We ran r2SCAN-D4//ωB97X-D3(BJ) on gaseous WCp2 (name: bis(cyclopentadienyl)tungsten) (remark: the singlet is spin-contaminated, so the true gap is probably about twice this) and found that its electronic energy of the singlet relative to the triplet is 0.16 eV.

We ran PBE0-D3(BJ)//ωB97X-D3(BJ) on gaseous IrCp(PMe3) (name: (cyclopentadienyl)(trimethylphosphine)iridium) (remark: the singlet is spin-contaminated, so the true gap is probably about twice this) and found that its electronic energy of the singlet relative to the triplet is 0.20 eV.

When gaseous Ir(PMe3)⁺ (triplet, cation of: (trimethylphosphine)iridium) is calculated with PBE0-D3(BJ)//ωB97X-D3(BJ) (remark: the singlet is spin-contaminated, so the true gap is probably about twice this), the electronic energy of the singlet relative to the triplet is 0.24 eV.

We ran ωB97M-V//ωB97X-D3(BJ) on gaseous Mo(MeCp)(NO) (name: (methylcyclopentadienyl)(nitrosyl)molybdenum) (remark: a ground state's spin is unsure) and found that its electronic energy of the singlet relative to the triplet is 0.10 eV and its electronic energy of the quintet relative to the triplet is 0.35 eV.

When gaseous IrF3(NH2)⁻ (triplet, anion of: amidotrifluoroiridium) is calculated with r2SCAN-D4//ωB97X-D3(BJ) (remark: the singlet is spin-contaminated, so the true gap may differ much), the electronic energy of the singlet relative to the triplet is 0.23 eV.

We ran PBE0-D3(BJ)//ωB97X-D3(BJ) on gaseous TaOI (name: iodooxotantalum) (remark: the singlet is spin-contaminated, so the true gap may differ much; a ground state's spin is unsure) and found that its electronic energy of the singlet relative to the triplet is 0.11 eV.

When gaseous Ir(MeCp) (name: (methylcyclopentadienyl)iridium) is calculated with B2GP-PLYP-D3(BJ)//ωB97X-D3(BJ) (remark: the singlet is spin-contaminated, so the true gap is probably about twice this), the electronic energy of the singlet relative to the triplet is 0.26 eV.

We ran PBE0-D3(BJ)//ωB97X-D3(BJ) on gaseous Ti(SH)2 (name: bis(sulfanyl)titanium) (remark: the singlet is spin-contaminated, so the true gap is probably about twice this) and found that its electronic energy of the singlet relative to the triplet is 0.39 eV.